DFT results

Zn2SiO4-II, -2% uniaxial strain along [001] by TPSS => effective mass of electrons 0.33 m₀
SnSi4O9 (C2, No. 5), at 3 GPa by HSE06 (remark: doubtful) => effective mass of electrons 1.36 m₀
CaGe4O9 (C2, No. 5), -0.5% biaxial strain in the (010) plane by r2SCAN => effective mass of electrons 0.36 m₀
C4H12Si (Pnma, No. 62) by rVV10 => effective mass of electrons 0.58 m₀